When As1 B5 N3 P1 [Imm2, orthorhombic] is calculated with PET-OMAD-S (machine-learned potential), the elastic Debye temperature is 1066 K.
We ran PBEsol on Na1 Sc1 Te2 [P-3m1, trigonal] and found that its elastic Debye temperature is 229.3 K.
We ran PBEsol on Fe2 Mn1 [Cmcm, orthorhombic] and found that its elastic Debye temperature is 707.0 K.
When D022 MoNi3 [I4/mmm] is calculated with PBEsol, the elastic Debye temperature is 488.8 K.
When Hf1 Mg1 O6 Sc1 Y1 [R3, rhombohedral] is calculated with SevenNet-0 (machine-learned potential), the elastic Debye temperature is 481.5 K.
We ran r2SCAN on Mg1 Pd2 Pt1 [P4/mmm, tetragonal] and found that its elastic Debye temperature is 289.4 K.
When Ga1 K2 O4 Sc1 [P2/m, monoclinic] is calculated with HISS+SOC, the elastic Debye temperature is 571.5 K.
When Cs1 Pb1 Sb1 [R3m, rhombohedral] is calculated with PBEsol, the elastic Debye temperature is 122.4 K.
When SrZn2O3 [Immm] is calculated with PBEsol, the elastic Debye temperature is 448.0 K.
We ran PBEsol on Cd1 Na2 Se4 Si1 [I-42m, tetragonal] and found that its elastic Debye temperature is 194.4 K.
When Au1 Br3 Rb4 [Cmmm, orthorhombic] is calculated with PET-OMat-S (machine-learned potential), the elastic Debye temperature is 116.7 K.
We ran HSEsol on Mg4 S1 Se1 Te2 [Cm, monoclinic] and found that its elastic Debye temperature is 232.9 K.
When Ca4SeTe3 [Cmmm] is calculated with CAM-B3LYP, the elastic Debye temperature is 274.9 K.
When Ag1 O1 Se1 Y1 [P4/nmm, tetragonal] is calculated with PBEsol, the elastic Debye temperature is 307.4 K.
When Al3 B1 P3 Sb1 [P3m1, trigonal] is calculated with PBEsol, the elastic Debye temperature is 374.4 K.
We ran HSE12s on Cs2 F4 K1 Rb1 [P2/m, monoclinic] and found that its elastic Debye temperature is 206.5 K.